First-principles data

Within WC, SrMg₂Au₂Al₂ [R3̄m] is found to have a calculated band gap of 0.00 eV. KMgBiI₆ [P312] was studied in ωB97X, where its calculated band gap equals 7.54 eV. Within rev-vdW-DF2, TiSn3Se8 [P-3m1] is found to have a calculated band gap of 0.00 eV. C₅H₅Br₂N [Pca2₁] was studied in evGW0@r2SCAN, where its calculated band gap equals 5.58 eV. Within MN12-SX, α-tetrafluoromethane [C2/c] (under 8 GPa pressure) is found to have a calculated band gap of 13.20 eV. Within HSE06 hybrid DFT, Pb₂Mg₂SeTe₃ [P4̄m2] is found to have a calculated band gap of 1.06 eV. TiBi₂AlO₆ [R3] was studied in PBEsol+DMFT, where its calculated band gap equals 0.00 eV. InGaO₃ II (shear strain of +0.75% between the [11̄00] and [0001] directions) was studied in M06-HF, where its calculated band gap equals 11.35 eV. Experiment gives unstrained InGaO3 (β-Ga2O3 type, C2/m) a band gap of 3.3 eV (approximate).